Within G0W0@ωB97X-D3(BJ)//ωB97X-D3(BJ), gaseous TiCl4(OH2) (name: aquatetrachlorotitanium) (remark: not checked against measurements) is found to have an electron binding energy of occupied level 13, numbered downward from the highest with degenerate levels taken together of 25.2 eV and an electron binding energy of occupied level 14, numbered downward from the highest with degenerate levels taken together of 34.1 eV. gaseous MoCp2 (name: bis(cyclopentadienyl)molybdenum) was studied in G0W0@ωB97X-D3(BJ)//ωB97X-D3(BJ) (remark: not checked against measurements), where its electron binding energy of occupied level 13, numbered downward from the highest with degenerate levels taken together equals 17.8 eV, its electron binding energy of occupied level 14, numbered downward from the highest with degenerate levels taken together equals 22.3 eV, its electron binding energy of occupied level 15, numbered downward from the highest with degenerate levels taken together equals 26.6 eV and its electron binding energy of occupied level 16, numbered downward from the highest with degenerate levels taken together equals 26.9 eV. Within G0W0@ωB97X-D3(BJ)//ωB97X-D3(BJ), gaseous Mo(PMe3)2 (name: bis(trimethylphosphine)molybdenum) (remark: not checked against measurements) is found to have an electron binding energy of occupied level 13, numbered downward from the highest with degenerate levels taken together of 15.3 eV, an electron binding energy of occupied level 14, numbered downward from the highest with degenerate levels taken together of 17.7 eV, an electron binding energy of occupied level 15, numbered downward from the highest with degenerate levels taken together of 22.4 eV and an electron binding energy of occupied level 16, numbered downward from the highest with degenerate levels taken together of 24.3 eV. gaseous BMe3(NHMe2) (name: (dimethylamine)trimethylboron) was studied in G0W0@ωB97X-D3(BJ)//ωB97X-D3(BJ) (remark: not checked against measurements), where its electron binding energy of occupied level 13, numbered downward from the highest with degenerate levels taken together equals 21.0 eV, its electron binding energy of occupied level 14, numbered downward from the highest with degenerate levels taken together equals 22.1 eV, its electron binding energy of occupied level 15, numbered downward from the highest with degenerate levels taken together equals 22.4 eV, its electron binding energy of occupied level 16, numbered downward from the highest with degenerate levels taken together equals 23.9 eV and its electron binding energy of occupied level 17, numbered downward from the highest with degenerate levels taken together equals 29.8 eV. Within G0W0@ωB97X-D3(BJ)//ωB97X-D3(BJ), gaseous Si(NH2)(OMe)2 (name: amidodimethoxosilicon) (remark: not checked against measurements) is found to have an electron binding energy of occupied level 13, numbered downward from the highest with degenerate levels taken together of 16.1 eV, an electron binding energy of occupied level 14, numbered downward from the highest with degenerate levels taken together of 16.2 eV, an electron binding energy of occupied level 15, numbered downward from the highest with degenerate levels taken together of 17.1 eV, an electron binding energy of occupied level 16, numbered downward from the highest with degenerate levels taken together of 17.9 eV, an electron binding energy of occupied level 17, numbered downward from the highest with degenerate levels taken together of 22.5 eV and an electron binding energy of occupied level 18, numbered downward from the highest with degenerate levels taken together of 26.9 eV. gaseous Rh(cod) (name: (1,5-cyclooctadiene)rhodium) was studied in G0W0@ωB97X-D3(BJ)//ωB97X-D3(BJ) (remark: not checked against measurements), where its electron binding energy of occupied level 13, numbered downward from the highest with degenerate levels taken together equals 12.7 eV, its electron binding energy of occupied level 14, numbered downward from the highest with degenerate levels taken together equals 13.7 eV, its electron binding energy of occupied level 15, numbered downward from the highest with degenerate levels taken together equals 14.2 eV, its electron binding energy of occupied level 16, numbered downward from the highest with degenerate levels taken together equals 14.5 eV, its electron binding energy of occupied level 17, numbered downward from the highest with degenerate levels taken together equals 15.2 eV and its electron binding energy of occupied level 18, numbered downward from the highest with degenerate levels taken together equals 16.2 eV. Within G0W0@ωB97X-D3(BJ)//ωB97X-D3(BJ), gaseous GeMe2Et (name: ethyldimethylgermanium) (remark: not checked against measurements) is found to have an electron binding energy of occupied level 13, numbered downward from the highest with degenerate levels taken together of 20.2 eV, an electron binding energy of occupied level 14, numbered downward from the highest with degenerate levels taken together of 22.0 eV, an electron binding energy of occupied level 15, numbered downward from the highest with degenerate levels taken together of 22.5 eV and an electron binding energy of occupied level 16, numbered downward from the highest with degenerate levels taken together of 24.0 eV. gaseous TeCl3 (name: tellurium trichloride) was studied in G0W0@ωB97X-D3(BJ)//ωB97X-D3(BJ) (remark: not checked against measurements), where its electron binding energy of occupied level 13, numbered downward from the highest with degenerate levels taken together equals 20.1 eV, its electron binding energy of occupied level 14, numbered downward from the highest with degenerate levels taken together equals 20.8 eV, its electron binding energy of occupied level 15, numbered downward from the highest with degenerate levels taken together equals 24.8 eV and its electron binding energy of occupied level 16, numbered downward from the highest with degenerate levels taken together equals 26.7 eV. gaseous AsMe2(OSiMe3) (name: dimethyl(trimethylsiloxy)arsine) was studied in G0W0@ωB97X-D3(BJ)//ωB97X-D3(BJ), where its electron binding energy of occupied level 13, numbered downward from the highest with degenerate levels taken together equals 15.8 eV and its electron binding energy of occupied level 14, numbered downward from the highest with degenerate levels taken together equals 18.4 eV. gaseous PMe2(OSiMe3) (name: dimethyl(trimethylsiloxy)phosphine) was studied in G0W0@ωB97X-D3(BJ)//ωB97X-D3(BJ), where its electron binding energy of occupied level 13, numbered downward from the highest with degenerate levels taken together equals 16.0 eV and its electron binding energy of occupied level 14, numbered downward from the highest with degenerate levels taken together equals 18.6 eV. gaseous Nb(NtBu)(NEt2)2 (name: (tert-butylimido)bis(diethylamido)niobium) was studied in G0W0@ωB97X-D3(BJ)//ωB97X-D3(BJ) (remark: not checked against measurements), where its electron binding energy of occupied level 13, numbered downward from the highest with degenerate levels taken together equals 13.1 eV, its electron binding energy of occupied level 14, numbered downward from the highest with degenerate levels taken together equals 13.5 eV, its electron binding energy of occupied level 15, numbered downward from the highest with degenerate levels taken together equals 13.7 eV, its electron binding energy of occupied level 16, numbered downward from the highest with degenerate levels taken together equals 13.9 eV, its electron binding energy of occupied level 17, numbered downward from the highest with degenerate levels taken together equals 14.5 eV and its electron binding energy of occupied level 18, numbered downward from the highest with degenerate levels taken together equals 14.8 eV.